ScNb5C6 (C2/m); r²SCAN; ε2^inter(3 eV) 11; ε2^inter(5 eV) 13
tetragonal TaFe2Ru (P4mm); r²SCAN; ε2^inter(3 eV) 21; ε2^inter(5 eV) 13
BaPtZn (P63/mmc); r²SCAN; ε2^inter(3 eV) 11; ε2^inter(5 eV) 3.1
hexagonal SrPd3CuB (P6/mmm); r²SCAN; ε2^inter(3 eV) 9.1; ε2^inter(5 eV) 5.1
monoclinic La3IrC4 (C2/m); r²SCAN; ε2^inter(0.5 eV) 47; ε2^inter(0.75 eV) 42; ε2^inter(1 eV) 39; ε2^inter(1.25 eV) 31; ε2^inter(1.5 eV) 18; ε2^inter(2 eV) 9.0
TiFe2Pt3 (Pmmm); r²SCAN; ε2^inter(0.5 eV) 48; ε2^inter(0.75 eV) 35; ε2^inter(1 eV) 24; ε2^inter(1.25 eV) 26; ε2^inter(1.5 eV) 29; ε2^inter(2 eV) 32
tetragonal V2FePtN (P4/mmm); r²SCAN; ε2^inter(0.5 eV) 71; ε2^inter(0.75 eV) 61; ε2^inter(1 eV) 40; ε2^inter(1.25 eV) 32; ε2^inter(1.5 eV) 28; ε2^inter(2 eV) 23
orthorhombic Dy6Ni2Ga (Immm); r²SCAN; ε2^inter(3 eV) 12; ε2^inter(5 eV) 5.5
hexagonal Zr3Ni4Si2 (P-62m); r²SCAN; ε2^inter(0.5 eV) 34; ε2^inter(0.75 eV) 27; ε2^inter(1 eV) 26; ε2^inter(1.25 eV) 25; ε2^inter(1.5 eV) 28; ε2^inter(2 eV) 31
hexagonal Sr2AgAuAs2 (P-6m2); r²SCAN+rVV10; ε2^inter(3 eV) 13; ε2^inter(5 eV) 7.4
HfZrSnC (P63mc); r²SCAN; ε2^inter(3 eV) 15; ε2^inter(5 eV) 12
Ru3IrGa4 (Pmmm); r²SCAN; ε2^inter(0.5 eV) 40; ε2^inter(0.75 eV) 13; ε2^inter(1 eV) 6.7; ε2^inter(1.25 eV) 4.6; ε2^inter(1.5 eV) 4.0; ε2^inter(2 eV) 6.5